Computed values

formula; symmetry; theory; result
Ag5PuBr12; C2/m; r²SCAN+rVV10; "mean Bader charge on silver atoms 0.61 e; mean Bader charge on plutonium atoms 2.04 e; mean Bader charge on bromine atoms -0.43 e"
CuBiS2; R-3m, #166; r²SCAN+rVV10; "mean Bader charge on bismuth atoms 1.41 e; mean Bader charge on copper atoms 0.44 e; mean Bader charge on sulfur atoms -0.93 e"
Rb5As2I2; Cmce; r²SCAN+rVV10; "mean Bader charge on rubidium atoms 0.76 e; mean Bader charge on arsenic atoms -1.08 e; mean Bader charge on iodine atoms -0.82 e"
Zr4C2BiP; P-6m2, #187; r2SCAN meta-GGA; "mean Bader charge on zirconium atoms 1.72 e; mean Bader charge on carbon atoms -2.19 e; mean Bader charge on bismuth atoms -0.92 e; mean Bader charge on phosphorus atoms -1.58 e"
Ni2Mg4Y; P4_2/mnm, #136; r2SCAN meta-GGA; "mean Bader charge on yttrium atoms 1.56 e; mean Bader charge on magnesium atoms 1.35 e; mean Bader charge on nickel atoms -3.48 e"
HgZnSe4C4N4; I-4, #82; r2SCAN meta-GGA; "mean Bader charge on mercury atoms 0.46 e; mean Bader charge on zinc atoms 1.40 e; mean Bader charge on carbon atoms 0.80 e; mean Bader charge on nitrogen atoms -1.42 e; mean Bader charge on selenium atoms 0.15 e"
Cs5S2I; I4/mcm, #140; r²SCAN+rVV10; "mean Bader charge on cesium atoms 0.75 e; mean Bader charge on sulfur atoms -1.46 e; mean Bader charge on iodine atoms -0.82 e"
Ti5Au2Al; I4/mmm; r2SCAN meta-GGA; "mean Bader charge on titanium atoms 0.72 e; mean Bader charge on gold atoms -1.24 e; mean Bader charge on aluminum atoms -1.13 e"
Ga12HfY3; P4/mmm, #123; r2SCAN meta-GGA; "mean Bader charge on yttrium atoms 1.47 e; mean Bader charge on hafnium atoms 1.30 e; mean Bader charge on gallium atoms -0.48 e"
FrLi3S2; C2/m; r2SCAN meta-GGA; "mean Bader charge on francium atoms 0.79 e; mean Bader charge on lithium atoms 0.87 e; mean Bader charge on sulfur atoms -1.71 e"
Al5MnZr; P4/mmm, #123; r2SCAN meta-GGA; "mean Bader charge on zirconium atoms 1.04 e; mean Bader charge on manganese atoms -2.73 e; mean Bader charge on aluminum atoms 0.34 e"
Li4RhH4; I4/m; r2SCAN meta-GGA; "mean Bader charge on lithium atoms 0.86 e; mean Bader charge on rhodium atoms -0.98 e; mean Bader charge on hydrogen atoms -0.62 e"
Ni3Cu3S8; R-3m, #166; r2SCAN meta-GGA; "mean Bader charge on copper atoms 0.66 e; mean Bader charge on nickel atoms 0.77 e; mean Bader charge on sulfur atoms -0.54 e"
Y4CoAl; F-43m; r2SCAN meta-GGA; "mean Bader charge on yttrium atoms 1.08 e; mean Bader charge on cobalt atoms -2.49 e; mean Bader charge on aluminum atoms -1.59 e"
Sn5Ag; Cmmm, #65; r2SCAN meta-GGA; "mean Bader charge on silver atoms -0.24 e; mean Bader charge on tin atoms 0.05 e"
W3Ti; Fm-3m, #225; r2SCAN meta-GGA; "mean Bader charge on titanium atoms 1.23 e; mean Bader charge on tungsten atoms -0.41 e"